Computed values

When near-interface Si_C in SiO<sub>2</sub>/4H-SiC (polar faces) (0.4 Å into the 4H-SiC from interface 2, the C face, (000-1), of 4H-SiC against SiO2, at a site bonded to 4 Si) is calculated with r2SCAN (remark: one site in one model; shallow levels aren't counted), the stable charge state q at E<sub>F</sub> = E<sub>V</sub> (4H-SiC) is 1 e and the most stable charge state when E<sub>F</sub> lies at the CBM of 4H-SiC is 0.00 e.